Computed values

- hexagonal BaPd3Al2 (No. 191): r2SCAN meta-GGA EFG tensor eigenvalue Vzz for Ba 12.5 ×10²¹ V/m², Ba quadrupolar asymmetry parameter ηQ 0.00, absolute value of eQV_zz/h at the barium nucleus 71.4 MHz, highest Ba NQR frequency 35.7 MHz, EFG tensor eigenvalue Vzz for Pd 6.62 ×10²¹ V/m², Pd quadrupolar asymmetry parameter ηQ 0.68
- orthorhombic NiPaSn2S5 (No. 36): r²SCAN+rVV10 EFG tensor eigenvalue Vzz for Ni 13.8 ×10²¹ V/m², Ni quadrupolar asymmetry parameter ηQ 0.60, absolute value of eQV_zz/h at the nickel nucleus 54.0 MHz, highest Ni NQR frequency 28.6 MHz
- tetragonal Rb2SrI2Cl2 (No. 139): r²SCAN+rVV10 EFG tensor eigenvalue Vzz for Cl -1.12 ×10²¹ V/m², Cl quadrupolar asymmetry parameter ηQ 0.17, absolute value of eQV_zz/h at the chlorine nucleus 2.20 MHz, highest Cl NQR frequency 1.11 MHz
- monoclinic TlBa2PaO6 (No. 12): r2SCAN meta-GGA EFG tensor eigenvalue Vzz for Pa -8.18 ×10²¹ V/m², Pa quadrupolar asymmetry parameter ηQ 0.85
- hexagonal Ca3CuAl3Ge2 (No. 189): r2SCAN meta-GGA EFG tensor eigenvalue Vzz for Ge -14.2 ×10²¹ V/m², Ge quadrupolar asymmetry parameter ηQ 0.00, absolute value of eQV_zz/h at the germanium nucleus 67.2 MHz, highest Ge NQR frequency 11.2 MHz
- YZr4N4 (I4/m): r2SCAN meta-GGA EFG tensor eigenvalue Vzz for Y 7.78 ×10²¹ V/m², Y quadrupolar asymmetry parameter ηQ 0.00, EFG tensor eigenvalue Vzz for Zr 2.61 ×10²¹ V/m², Zr quadrupolar asymmetry parameter ηQ 0.71, absolute value of eQV_zz/h at the zirconium nucleus 11.1 MHz, highest Zr NQR frequency 3.08 MHz
- Ca3PtAl3Ge2 (P-62m): r2SCAN meta-GGA EFG tensor eigenvalue Vzz for Ca -0.56 ×10²¹ V/m², Ca quadrupolar asymmetry parameter ηQ 0.79, absolute value of eQV_zz/h at the calcium nucleus 0.551 MHz, highest Ca NQR frequency 0.110 MHz, EFG tensor eigenvalue Vzz for Al -2.06 ×10²¹ V/m², Al quadrupolar asymmetry parameter ηQ 0.51
- orthorhombic tungsten dioxydichloride (No. 26): r²SCAN+rVV10 EFG tensor eigenvalue Vzz for W 19.2 ×10²¹ V/m², W quadrupolar asymmetry parameter ηQ 0.75, EFG tensor eigenvalue Vzz for Cl 13.2 ×10²¹ V/m², Cl quadrupolar asymmetry parameter ηQ 0.01, absolute value of eQV_zz/h at the chlorine nucleus 26.1 MHz, highest Cl NQR frequency 13.1 MHz
- hexagonal ZrWIr6 (No. 187): r2SCAN meta-GGA EFG tensor eigenvalue Vzz for Zr -2.92 ×10²¹ V/m², Zr quadrupolar asymmetry parameter ηQ 0.00, absolute value of eQV_zz/h at the zirconium nucleus 12.4 MHz, highest Zr NQR frequency 3.72 MHz, EFG tensor eigenvalue Vzz for W -5.64 ×10²¹ V/m², W quadrupolar asymmetry parameter ηQ 0.00
- rhombohedral NiTiF6 (No. 148): r²SCAN+U EFG tensor eigenvalue Vzz for Ni -0.086 ×10²¹ V/m², Ni quadrupolar asymmetry parameter ηQ 0.03, absolute value of eQV_zz/h at the nickel nucleus 0.337 MHz, highest Ni NQR frequency 0.169 MHz, EFG tensor eigenvalue Vzz for Ti -0.36 ×10²¹ V/m², Ti quadrupolar asymmetry parameter ηQ 0.03
- rhombohedral Mg2Ir3Ge2 (No. 166): r2SCAN meta-GGA EFG tensor eigenvalue Vzz for Mg -1.39 ×10²¹ V/m², Mg quadrupolar asymmetry parameter ηQ 0.00, absolute value of eQV_zz/h at the magnesium nucleus 6.69 MHz, highest Mg NQR frequency 2.01 MHz, EFG tensor eigenvalue Vzz for Ge 9.62 ×10²¹ V/m², Ge quadrupolar asymmetry parameter ηQ 0.00
- monoclinic SrPt2P3 (No. 14): r2SCAN meta-GGA EFG tensor eigenvalue Vzz for Sr -8.34 ×10²¹ V/m², Sr quadrupolar asymmetry parameter ηQ 0.52, absolute value of eQV_zz/h at the strontium nucleus 61.5 MHz, highest Sr NQR frequency 10.0 MHz
- monoclinic ZrNb2Te6 (No. 12): r²SCAN+rVV10 EFG tensor eigenvalue Vzz for Zr -3.60 ×10²¹ V/m², Zr quadrupolar asymmetry parameter ηQ 0.39, absolute value of eQV_zz/h at the zirconium nucleus 15.3 MHz, highest Zr NQR frequency 4.47 MHz, EFG tensor eigenvalue Vzz for Nb 5.37 ×10²¹ V/m², Nb quadrupolar asymmetry parameter ηQ 0.92
- Ta2Nb5W (I4/mmm): r2SCAN meta-GGA EFG tensor eigenvalue Vzz for Ta 1.69 ×10²¹ V/m², Ta quadrupolar asymmetry parameter ηQ 0.00, absolute value of eQV_zz/h at the tantalum nucleus 129 MHz, highest Ta NQR frequency 27.7 MHz, EFG tensor eigenvalue Vzz for W -2.62 ×10²¹ V/m², W quadrupolar asymmetry parameter ηQ 0.00
- K3Sr2BiO6 (C2/m): r2SCAN meta-GGA EFG tensor eigenvalue Vzz for Sr 9.05 ×10²¹ V/m², Sr quadrupolar asymmetry parameter ηQ 0.04, absolute value of eQV_zz/h at the strontium nucleus 66.8 MHz, highest Sr NQR frequency 11.1 MHz, EFG tensor eigenvalue Vzz for Bi 4.03 ×10²¹ V/m², Bi quadrupolar asymmetry parameter ηQ 0.34
- orthorhombic CuTiS3 (No. 62): r2SCAN meta-GGA EFG tensor eigenvalue Vzz for Cu -3.09 ×10²¹ V/m², Cu quadrupolar asymmetry parameter ηQ 0.55, absolute value of eQV_zz/h at the copper nucleus 16.4 MHz, highest Cu NQR frequency 8.61 MHz, EFG tensor eigenvalue Vzz for Ti -1.89 ×10²¹ V/m², Ti quadrupolar asymmetry parameter ηQ 0.54
- trigonal Rh2Pd (No. 164): r2SCAN meta-GGA EFG tensor eigenvalue Vzz for Rh 0.21 ×10²¹ V/m², Rh quadrupolar asymmetry parameter ηQ 0.00, EFG tensor eigenvalue Vzz for Pd 2.77 ×10²¹ V/m², Pd quadrupolar asymmetry parameter ηQ 0.00, absolute value of eQV_zz/h at the palladium nucleus 44.3 MHz, highest Pd NQR frequency 13.3 MHz
- Ba2Pt4CuGa3 (P-4m2): r2SCAN meta-GGA EFG tensor eigenvalue Vzz for Ba -1.00 ×10²¹ V/m², Ba quadrupolar asymmetry parameter ηQ 0.86, absolute value of eQV_zz/h at the barium nucleus 5.73 MHz, highest Ba NQR frequency 3.20 MHz, EFG tensor eigenvalue Vzz for Cu 0.73 ×10²¹ V/m², Cu quadrupolar asymmetry parameter ηQ 0.00
- trigonal KUTaS6 (No. 149): r²SCAN+rVV10 EFG tensor eigenvalue Vzz for Ta -12.1 ×10²¹ V/m², Ta quadrupolar asymmetry parameter ηQ 0.00, absolute value of eQV_zz/h at the tantalum nucleus 927 MHz, highest Ta NQR frequency 199 MHz, EFG tensor eigenvalue Vzz for S 2.60 ×10²¹ V/m², S quadrupolar asymmetry parameter ηQ 0.64
- monoclinic K3Lu2As3 (No. 11): r²SCAN+rVV10 EFG tensor eigenvalue Vzz for Lu -23.2 ×10²¹ V/m², Lu quadrupolar asymmetry parameter ηQ 0.86, absolute value of eQV_zz/h at the lutetium nucleus 1954 MHz, highest Lu NQR frequency 385 MHz
- trigonal PbNiUO6 (No. 149): r²SCAN+U EFG tensor eigenvalue Vzz for Pb -1.74 ×10²¹ V/m², Pb quadrupolar asymmetry parameter ηQ 0.00, EFG tensor eigenvalue Vzz for Ni -0.88 ×10²¹ V/m², Ni quadrupolar asymmetry parameter ηQ 0.00, absolute value of eQV_zz/h at the nickel nucleus 3.43 MHz, highest Ni NQR frequency 1.72 MHz
- Rb2YbMgSb2 (P-4m2): r²SCAN+rVV10 EFG tensor eigenvalue Vzz for Rb -0.89 ×10²¹ V/m², Rb quadrupolar asymmetry parameter ηQ 0.13, absolute value of eQV_zz/h at the rubidium nucleus 2.88 MHz, highest Rb NQR frequency 1.45 MHz, EFG tensor eigenvalue Vzz for Mg 0.77 ×10²¹ V/m², Mg quadrupolar asymmetry parameter ηQ 0.00
- monoclinic Tl2UO2(TeO3)2 (No. 14): r²SCAN+rVV10 EFG tensor eigenvalue Vzz for U 69.8 ×10²¹ V/m², U quadrupolar asymmetry parameter ηQ 0.05
- Ag4BiF8 (R-3m): r2SCAN meta-GGA EFG tensor eigenvalue Vzz for Bi -9.70 ×10²¹ V/m², Bi quadrupolar asymmetry parameter ηQ 0.00, absolute value of eQV_zz/h at the bismuth nucleus 98.9 MHz, highest Bi NQR frequency 16.5 MHz
- monoclinic MgPdIn3 (No. 14): r2SCAN meta-GGA EFG tensor eigenvalue Vzz for Mg -1.32 ×10²¹ V/m², Mg quadrupolar asymmetry parameter ηQ 0.86, absolute value of eQV_zz/h at the magnesium nucleus 6.37 MHz, highest Mg NQR frequency 1.72 MHz, EFG tensor eigenvalue Vzz for Pd 1.77 ×10²¹ V/m², Pd quadrupolar asymmetry parameter ηQ 0.63
- trigonal LaPt2ZnGa2 (No. 164): r2SCAN meta-GGA EFG tensor eigenvalue Vzz for La -7.16 ×10²¹ V/m², La quadrupolar asymmetry parameter ηQ 0.00, absolute value of eQV_zz/h at the lanthanum nucleus 35.7 MHz, highest La NQR frequency 7.64 MHz, EFG tensor eigenvalue Vzz for Zn 1.49 ×10²¹ V/m², Zn quadrupolar asymmetry parameter ηQ 0.00
- monoclinic Cu5Au6Ga (No. 10): r2SCAN meta-GGA EFG tensor eigenvalue Vzz for Ga 0.80 ×10²¹ V/m², Ga quadrupolar asymmetry parameter ηQ 0.63, absolute value of eQV_zz/h at the gallium nucleus 3.32 MHz, highest Ga NQR frequency 1.77 MHz
- K2SrMgBi2 (Pmc21): r²SCAN+rVV10 EFG tensor eigenvalue Vzz for Sr 2.22 ×10²¹ V/m², Sr quadrupolar asymmetry parameter ηQ 0.02, absolute value of eQV_zz/h at the strontium nucleus 16.4 MHz, highest Sr NQR frequency 2.73 MHz, EFG tensor eigenvalue Vzz for Mg -0.72 ×10²¹ V/m², Mg quadrupolar asymmetry parameter ηQ 0.78
- YSeS (P21/c): r2SCAN meta-GGA EFG tensor eigenvalue Vzz for Y -3.71 ×10²¹ V/m², Y quadrupolar asymmetry parameter ηQ 0.52, EFG tensor eigenvalue Vzz for Se 37.7 ×10²¹ V/m², Se quadrupolar asymmetry parameter ηQ 0.05, EFG tensor eigenvalue Vzz for S -3.74 ×10²¹ V/m², S quadrupolar asymmetry parameter ηQ 0.32
- VS (P-6m2): r2SCAN meta-GGA EFG tensor eigenvalue Vzz for V 1.34 ×10²¹ V/m², V quadrupolar asymmetry parameter ηQ 0.24, absolute value of eQV_zz/h at the vanadium nucleus 1.69 MHz, highest V NQR frequency 0.359 MHz, EFG tensor eigenvalue Vzz for S 0.33 ×10²¹ V/m², S quadrupolar asymmetry parameter ηQ 0.80
- orthorhombic CoNi14Pd (No. 38): r2SCAN meta-GGA EFG tensor eigenvalue Vzz for Co -0.94 ×10²¹ V/m², Co quadrupolar asymmetry parameter ηQ 0.59, absolute value of eQV_zz/h at the cobalt nucleus 9.53 MHz, highest Co NQR frequency 1.97 MHz, EFG tensor eigenvalue Vzz for Pd 0.53 ×10²¹ V/m², Pd quadrupolar asymmetry parameter ηQ 0.76
- HfZrTa2Sn2 (I4mm): r2SCAN meta-GGA EFG tensor eigenvalue Vzz for Hf -17.7 ×10²¹ V/m², Hf quadrupolar asymmetry parameter ηQ 0.00, absolute value of eQV_zz/h at the hafnium nucleus 1439 MHz, highest Hf NQR frequency 308 MHz, EFG tensor eigenvalue Vzz for Zr -7.11 ×10²¹ V/m², Zr quadrupolar asymmetry parameter ηQ 0.00